Computed values

LAK gives BeHg4STe4 in Imm2, no. 44 a calculated E_g of 0.00 eV.
MS-PBEl gives In3AsS3 in Cm (+3% uniaxial strain along [001]) a calculated E_g of 0.46 eV.